{"compound": "FeCoNi", "space_group": "P3m1", "method": "DFT-PBE", "atomic volume [Å3/atom]": 11.2}
{"compound": "lead iron tin oxide (PbFe2SnO6)", "space_group": "P4/mmm, No. 123", "method": "PET-OMat-S (machine-learned potential)", "atomic volume [Å3/atom]": 12.0}
{"compound": "niobium titanium silicide (NbTi2Si6)", "space_group": "C222, No. 21", "system": "-1.5% axial strain in the [010] direction", "method": "DFT-PBE", "length of lattice vector a [Å]": 4.775, "b lattice parameter [Å]": 8.100, "length of lattice vector c [Å]": 6.608, "density [g/cm³]": 4.641, "average nearest-neighbor distance [Å]": 2.570, "distance from silicon to the closest atom in its first coordination shell [Å]": 2.541}
{"compound": "ordered Ga0.75Al0.25Sb", "space_group": "P3m1, No. 156", "system": "+0.75% [1-100]/[11-20] shear strain", "method": "DFT-PBEsol", "remark": "doubtful: the gap is so narrow that the bands may be crossed or inverted", "calculated smallest valence-to-conduction band gap at the same k-point [eV]": 0.073}
{"compound": "strontium titanium tin oxide (Sr2TiSnO6)", "space_group": "P4/mmm, No. 123", "method": "DFT (LDA)", "remark": "doubtful", "hole eff. mass (directional harmonic avg.) [mₑ]": 1.070}
{"compound": "LiNaClBr", "space_group": "R3m, No. 160", "system": "at a pressure of 1.5 GPa", "method": "HSE06@PBE", "calculated smallest valence-to-conduction band gap at the same k-point [eV]": 5.769}
{"compound": "lead silicide (PbSi)", "space_group": "I-4m2, No. 119", "method": "DFT-PBE", "atomic volume [Å3/atom]": 24.7}
{"compound": "manganese iron copper oxide (Mn3FeCu3O8)", "space_group": "P-1, No. 2", "method": "DFT-r2SCAN", "magnetic moment per atom [μB per atom]": 0.01}
{"compound": "ScAlO3", "space_group": "R32", "experiment": "ScAlO3 (orthorhombic perovskite, Pnma): bulk modulus = 218 GPa (298 K)", "method": "SevenNet-l3i5 (machine-learned potential)", "K0 [GPa]": 196}
{"compound": "ordered Al0.5In0.5", "space_group": "Fd-3m, No. 227", "method": "DFT-PBE", "calculated Eg [eV]": 0.00}
{"compound": "VNi2TeO6", "space_group": "R3, No. 146", "method": "PBE+U", "atomic volume [Å3/atom]": 11.1}
{"compound": "ordered Ge0.25Si0.75O2", "space_group": "P2/m, No. 10", "method": "DFT-PBEsol", "hole eff. mass (directional harmonic avg.) [mₑ]": 1.255}
{"compound": "hafnium zirconium titanium nitride (HfZrTiN3)", "space_group": "I4mm, No. 107", "method": "MACE-MPA-0 (machine-learned potential)", "single-crystal elastic constant C44 [GPa]": 105.9, "ν_VRH": 0.292, "polycrystalline longitudinal elastic wave velocity vl [km s⁻¹]": 7.087, "speed of sound (shear waves, polycrystal) [km s⁻¹]": 3.844, "ΘD (elastic) [K]": 569.0}
{"compound": "B6N5As", "space_group": "Cm, No. 8", "method": "DFT-r2SCAN", "length of lattice vector a [Å]": 10.08, "b lattice parameter [Å]": 2.687, "length of lattice vector c [Å]": 6.534, "density [g/cm³]": 4.099, "average nearest-neighbor distance [Å]": 1.606, "β (conventional cell) [°]": 106.2}
{"compound": "Co3GeSi2", "space_group": "Cmmm, No. 65", "system": "+2% biaxial strain parallel to (010), zero out-of-plane strain", "method": "DFT-PBEsol", "average DOS within approximately ±0.2 eV of the Fermi level [states/eV per atom]": 0.858, "spin polarization around the Fermi energy [%]": -52.90, "largest atomic spin magnetic moment [μB]": 0.613, "average in-plane stress (σxx + σyy)/2 (tensile > 0) [GPa]": 7.763}
{"compound": "hexagonal diamond elemental silicon", "experiment": "Si (diamond, Fd-3m): bulk modulus = 98.8 GPa", "method": "DFT-PBE", "K0 [GPa]": 88}